Crystal  Case  Functional  Remark  Result
bulk diffusion of P in Ru  -  DFT (PBEsol)  the same calculation in r2SCAN missed its lab check  diffusion activation energy Q, including any defect formation 3.96 eV
O diffusion along the coincidence interface between Cu (111) and the (0001) face of β-Si3N4  near-coincidence 9:1 cell, rotated through 0°, Si3N4 layer under -0.3% and -0.3% in-plane strain  DFT (PBEsol)  the same calculation in r2SCAN missed its lab check; an idealized interface  [-101] diffusion activation energy, migration plus any defect formation 2.78 eV; [1-21] diffusion activation energy, migration plus any defect formation 2.78 eV; activation energy in the easiest direction minus the bulk value 2.20 eV; activation energy in the easiest direction minus the bulk value, plus the segregation energy -0.47 eV
Si self-diffusion along the Σ11 (113)[1-10] symmetric tilt grain boundary in diamond-cubic Si  defect charge state 0  HSE06 hybrid DFT  not checked against measurements  [1-10] diffusion activation energy, migration plus any defect formation 2.97 eV; [33-2] diffusion activation energy, migration plus any defect formation 3.02 eV
O diffusion along the Σ19 (116)[1-10] symmetric tilt grain boundary in bcc W  -  DFT (PBEsol)  the same calculation in r2SCAN missed its lab check  [1-10] diffusion activation energy, migration plus any defect formation 0.97 eV; [33-1] diffusion activation energy, migration plus any defect formation 3.33 eV; activation energy in the easiest direction minus the bulk value 0.76 eV; activation energy in the easiest direction minus the bulk value, plus the segregation energy -2.65 eV
C diffusion along the coincidence-site-lattice interface between Ru(0001) and Ti-terminated TiN(111)  near-coincidence 16:13 cell, rotated through 13.9°, TiN layer under 0.3% and 0.3% in-plane strain  r2SCAN meta-GGA  this method missed its lab check; an idealized interface  [2-1-10] diffusion activation energy, migration plus any defect formation 2.56 eV; [01-10] diffusion activation energy, migration plus any defect formation 2.56 eV; activation energy in the easiest direction minus the bulk value 1.10 eV; activation energy in the easiest direction minus the bulk value, plus the segregation energy -0.92 eV
Mo diffusion along the coincidence interface of Ru(0001) with Si-terminated 3C-SiC(111)  near-coincidence 4:3 cell, rotated through 30°, SiC layer under 1.4% and 1.4% in-plane strain  DFT (PBEsol)  the same calculation in r2SCAN missed its lab check; an idealized interface  [2-1-10] diffusion activation energy, migration plus any defect formation 4.57 eV; [01-10] diffusion activation energy, migration plus any defect formation 4.57 eV; activation energy in the easiest direction minus the bulk value -0.98 eV; activation energy in the easiest direction minus the bulk value, plus the segregation energy -1.45 eV
Pd diffusion along the coincident-site Rh(111)/SiO2(0001) heterointerface (O-terminated α-quartz SiO2)  near-coincidence 13:4 cell, rotated through 13.9°, SiO2 layer under -1.5% and -1.5% in-plane strain  r2SCAN meta-GGA  this method missed its lab check; an idealized interface  [-101] diffusion activation energy, migration plus any defect formation 2.48 eV; [1-21] diffusion activation energy, migration plus any defect formation 2.48 eV; activation energy in the easiest direction minus the bulk value -1.09 eV; activation energy in the easiest direction minus the bulk value, plus the segregation energy -1.62 eV
diffusive transport of silver along the Σ3[1-10](111) symmetric tilt GB in molybdenum (bcc)  -  DFT (PBEsol)  the same calculation in r2SCAN missed its lab check  [1-10] diffusion activation energy, migration plus any defect formation 2.17 eV; [11-2] diffusion activation energy, migration plus any defect formation 2.17 eV; activation energy in the easiest direction minus the bulk value -1.63 eV; activation energy in the easiest direction minus the bulk value, plus the segregation energy -2.78 eV
P diffusion along the coincidence interface of Mo(001) with TiN(001)  near-coincidence 8:9 cell, rotated through 45°, TiN layer under -0.7% and -0.7% in-plane strain  RPBE  the same calculation in r2SCAN missed its lab check; an idealized interface  [010] diffusion activation energy, migration plus any defect formation 2.86 eV; [-100] diffusion activation energy, migration plus any defect formation 2.86 eV; activation energy in the easiest direction minus the bulk value -0.76 eV; activation energy in the easiest direction minus the bulk value, plus the segregation energy -3.17 eV
Ca diffusion along the Σ5 (310)[001] symmetric tilt grain boundary in fcc Rh  -  RPBE  the same calculation in r2SCAN missed its lab check  [001] diffusion activation energy, migration plus any defect formation 2.65 eV; [1-30] diffusion activation energy, migration plus any defect formation 2.95 eV; activation energy in the easiest direction minus the bulk value -0.25 eV; activation energy in the easiest direction minus the bulk value, plus the segregation energy -1.95 eV
S diffusion along the Σ13 (320)[001] symmetric tilt grain boundary in fcc Cu  -  RPBE  the same calculation in r2SCAN missed its lab check  [001] diffusion activation energy, migration plus any defect formation 0.70 eV; [2-30] diffusion activation energy, migration plus any defect formation 1.21 eV
Bi diffusion along the coincidence interface of Cu(111) with Ru(0001)  matched at 13:12 surface cells, rotated by 16.1°, Ru strained by -2.7% and -2.7%  r2SCAN meta-GGA  this method missed its lab check; an idealized interface  [-101] diffusion activation energy, migration plus any defect formation 1.39 eV; [1-21] diffusion activation energy, migration plus any defect formation 1.39 eV; activation energy in the easiest direction minus the bulk value -0.08 eV; activation energy in the easiest direction minus the bulk value, plus the segregation energy -0.57 eV
interfacial diffusion of Pt at the Cu(111)/TaN(0001) coincidence interface with N-terminated WC-type TaN  near-coincidence 4:3 cell, rotated through 30°, TaN layer under -0.6% and -0.6% in-plane strain  RPBE  the same calculation in r2SCAN missed its lab check; an idealized interface  [-101] diffusion activation energy, migration plus any defect formation 1.45 eV; [1-21] diffusion activation energy, migration plus any defect formation 1.45 eV; activation energy in the easiest direction minus the bulk value -0.60 eV; activation energy in the easiest direction minus the bulk value, plus the segregation energy -0.63 eV
H diffusion along the coincidence interface of Mo(110) with Si-terminated 3C-SiC(111)  near-coincidence 6:5 cell, rotated through 19.5°, SiC layer under 2.3% and 0.2% in-plane strain  RPBE  the same calculation in r2SCAN missed its lab check; an idealized interface  [-111] diffusion activation energy, migration plus any defect formation 0.46 eV; [1-12] diffusion activation energy, migration plus any defect formation 0.46 eV; activation energy in the easiest direction minus the bulk value 0.30 eV; activation energy in the easiest direction minus the bulk value, plus the segregation energy -0.41 eV
Mg migration in bulk fcc Ir  -  r2SCAN meta-GGA  this method missed its lab check  diffusion activation energy Q, including any defect formation 4.26 eV
H diffusion along the Σ5 (310)[001] symmetric tilt grain boundary in fcc Al  -  RPBE  the same calculation in r2SCAN missed its lab check  [001] diffusion activation energy, migration plus any defect formation 0.22 eV; [1-30] diffusion activation energy, migration plus any defect formation 0.27 eV; activation energy in the easiest direction minus the bulk value 0.04 eV; activation energy in the easiest direction minus the bulk value, plus the segregation energy -0.23 eV
P diffusion along the coincidence interface between Rh (111) and the (0001) face of β-Si3N4  near-coincidence 25:3 cell, rotated through 30°, Si3N4 layer under 2% and 2% in-plane strain  DFT (PBEsol)  the same calculation in r2SCAN missed its lab check; an idealized interface  [-101] diffusion activation energy, migration plus any defect formation 2.13 eV; [1-21] diffusion activation energy, migration plus any defect formation 2.13 eV; activation energy in the easiest direction minus the bulk value -0.39 eV; activation energy in the easiest direction minus the bulk value, plus the segregation energy -2.18 eV